Crystal & Space group & Theory & Remark & Energy of mixing ΔE$_{mix}$ (reference states: BaNb$_4$O$_6$ and BaTa$_4$O$_6$, both in space group P4/mmm) [meV per atom] \\
\hline
Ba$_2$Ta$_5$Nb$_3$O$_{12}$ & Fmmm & vdW-DF-C09 & doubtful: it includes the strain energy of another functional's geometry & -8.709 \\